Simulation summary

| crystal | space group | system | theory | remark | result |
|---|---|---|---|---|---|
| V2ScN2 | Immm | - | PBEsol | - | phonon-limited resistivity at 300 K 21.0 μΩ cm |
| Sc2PBi | P63/mmc | - | r2SCAN+SOC | - | density of states within about 0.2 eV of the Fermi level 0.462 states/eV per atom |
| Pb4SSe3 | R3m | - | GW (G0W0@HSE06) | - | computed band gap 1.45 eV |
| GaInB2N4 | I-42m | +0.8% biaxial strain parallel to (110) | PET-OMat-S (machine-learned potential) | - | energy relative to the unstrained cell 1.865 meV/atom; mean in-plane stress, positive in tension 3.961 GPa |
| ZrCu2Ni2Ga | Imm2 | +1% biaxial strain in the (001) plane | HSE06 | - | density of states within about 0.2 eV of the Fermi level 0.573 states/eV per atom; energy relative to the unstrained cell 1.713 meV/atom; mean in-plane stress, positive in tension 1.871 GPa |
| GaIr2Sc | Fm-3m | +1% biaxial strain parallel to (110) | HSE06 | - | density of states within about 0.2 eV of the Fermi level 0.069 states/eV per atom; energy relative to the unstrained cell 3.728 meV/atom; mean in-plane stress, positive in tension 3.956 GPa |
| Al2CuNiPt2Ti2 | P-4m2 | external pressure of 5 GPa | r2SCAN | - | density of states within about 0.2 eV of the Fermi level 0.584 states/eV per atom |
| MgLaAlPb2 | P3m1 | - | PBEsol | - | formation energy -0.24 eV/atom |
| TiCs2Se3 | Cmcm | using the Cs2ZrSe3 cell parameters | HSE06 | - | computed band gap 2.15 eV |
| PbSn2Si | I-42d | +2% [110] uniaxial strain | MACE-MPA-0 (machine-learned potential) | - | volume 32.8 Å³/atom |
| Mo2ZrN | Cmmm | - | r2SCAN | without LO-TO splitting | highest zone-center phonon frequency 551 cm-1 |
| Fe5Ge | Cmmm | - | HSE06 | - | computed band gap 0.00 eV |